{"formula": "monoclinic Au2SnBi2", "sg": "P2_1/m, monoclinic", "case": "(010) surface, 8.6 Å film", "xc": "r²SCAN+SOC", "remark": "doubtful: it includes the strain energy of another functional's geometry", "surface energy [J/m²]": 0.35}
{"formula": "tetragonal Au5Sn4", "sg": "I4/m, tetragonal", "case": "(001) surface, 6.1 Å film", "xc": "HSE06", "remark": "doubtful: the k-mesh, or the interpolation on it, may be too coarse", "work function [eV]": 4.57}
{"formula": "rhombohedral Cd5Zn2S6Se", "sg": "R3m, rhombohedral", "case": "neutral missing Cd atom (site 2 of 5), 42-atom cell, from the pure elements", "xc": "r2SCAN", "formation energy [eV]": 4.51}
{"formula": "Mg14CuBi", "sg": "P-6m2", "xc": "PBEsol", "density of states within about 0.4 eV of the Fermi level [states/eV per atom]": 0.400}
{"formula": "rhombohedral NiCuF6", "sg": "R-3, rhombohedral", "case": "(11-20) surface, 4.9 Å film", "xc": "PBEsol", "electron affinity [eV]": 8.59}
{"formula": "tetragonal MnFe2PtNi2", "sg": "P4mm, tetragonal", "case": "neutral missing Fe atom (next to 4 Fe, 4 Ni and 4 Pt), 54-atom cell, from the pure elements", "xc": "vdW-DF2", "remark": "not the ground state; doubtful: it includes the strain energy of another functional's geometry", "formation energy [eV]": 0.61}
{"formula": "monoclinic In2Al2PSb3", "sg": "Pm, monoclinic", "case": "Si dopant on a Sb site (site 1 of 3), 1 in 12", "xc": "AM05", "remark": "doubtful: it includes the strain energy of another functional's geometry", "substitution energy [eV]": 0.67}
{"formula": "ilmenite CdSnO3", "case": "neutral Cd-on-Sn antisite, 40-atom cell, from the pure elements", "xc": "HSE06", "remark": "doubtful: it includes the strain energy of another functional's geometry", "formation energy [eV]": 6.02}
{"formula": "fcc Zr", "xc": "r²SCAN+SOC", "density of states within about 0.4 eV of the Fermi level [states/eV per atom]": 1.410}
{"formula": "monoclinic ZrTa3Pt2Ge4", "sg": "Cm, monoclinic", "xc": "r²SCAN+SOC", "remark": "doubtful: it includes the strain energy of another functional's geometry", "formation energy [eV per atom]": -0.43}
{"formula": "tetragonal Cs2TaSI5", "sg": "I4mm, tetragonal", "case": "Br dopant on a S site, 1 in 4", "xc": "PET-OMat-S+D3(BJ) (machine-learned potential)", "substitution energy [eV]": -0.24}
{"formula": "orthorhombic KH2NiPO5", "sg": "Pmn2_1, orthorhombic", "case": "(100) surface, 5.5 Å film", "xc": "r2SCAN", "ionization potential [eV]": 5.43}
{"formula": "rhombohedral Sc8C3O", "sg": "R-3m, rhombohedral", "case": "In dopant on a Sc site (next to 3 C), 1 in 16", "xc": "HSE06", "density of states within about 0.4 eV of the Fermi level [states/eV per atom]": 0.473}
{"formula": "monoclinic K2FeNiCl6", "sg": "C2, monoclinic", "xc": "PBEsol+SOC", "remark": "doubtful: the cell and its end members may not have kept one structure", "energy of mixing from KFeCl3 and KNiCl3 in the C2/m structure [meV/atom]": -14.18}
{"formula": "trigonal Ta6NbVC4", "sg": "P3m1, trigonal", "case": "neutral vanadium self-interstitial, 48-atom cell, from the pure elements", "xc": "MACE-MPA-0+D3(BJ) (machine-learned potential)", "formation energy [eV]": 3.30}
{"formula": "Sn2As2Se5", "sg": "P-3m1", "case": "Bi substituting for Se (next to 3 As), 1 in 20", "xc": "r²SCAN+rVV10", "remark": "doubtful: the cells may differ in a second way, such as a distortion that only some of them made, so their differences needn't come from the stated change", "lattice constant c [Å]": 16.48, "change in volume per atom [%]": 2.276}